First-principles data

r2SCAN+rVV10 predicts that RuOF3 in I4/m has a mass density of 4.67 g/cm3, an E_hull (compound itself excluded from the hull) of 10 meV/atom and a cohesive energy (E_coh) of 4.13 eV per atom.

r2SCAN+rVV10 gives NbAuI6 in C2/c a mass density of 5.61 g/cm3, an E_hull (compound itself excluded from the hull) of 37 meV/atom and a cohesive energy (E_coh) of 2.78 eV per atom.